{"compound": "GaIn2Y2N5", "space_group": "R-3m, #166", "system": "-1.5% (10-10) biaxial strain", "method": "r2SCAN+SOC", "V/N [Å³/atom]": 12.5}